Calculated properties

[r²SCAN] Cd₅HgSeTe₅ (P3m1), neutral V_Cd (site 5 of 5), 36-atom cell (remark: doubtful: the moment doesn't fit the electron count, so bands are partly filled on this k-mesh): net magnetic moment of the simulation cell (spin only) = 0.896 Bohr magnetons, largest local magnetic moment (spin contribution) = 0.140 Bohr magnetons
[r²SCAN] Co₈Mn(001) surface (I4/mmm), 6.9 Å film: E_vac − E_F = 4.34 eV
[PBEsol] Ir3Si (I4/mcm), Pd substituting for Ir (13-fold site), 1 in 24: density of states N(E) averaged over approximately E_F ± 0.4 eV = 0.585 states/eV per atom
[PBEsol] ScCu2Si (Cmcm), neutral Cu vacancy, 32-atom cell, from the pure elements: defect formation energy = 1.38 eV
[r²SCAN] CoPd₃(112̄0) surface (R3̄m), 4.0 Å film (remark: doubtful: it includes the strain energy of another functional's geometry): surface energy γ = 1.81 J/m²
[HISS] Tb3Mn3Ga2Si (P31m), Al substituting for Ga, 1 in 6: density of states N(E) averaged over approximately E_F ± 0.4 eV = 0.471 states/eV per atom, near-E_F spin polarization = -5.41 %, net magnetic moment of the simulation cell (spin only) = 90.85 Bohr magnetons, largest local magnetic moment (spin contribution) = 6.019 Bohr magnetons
[HSE06] Ag₄CuIn(112̄0) surface (P3m1), 4.4 Å film: calculated bandgap energy = 0.00 eV
[PBEsol] CoCu2Pd6 (Immm): magnetization M = 0.37 μ_B/atom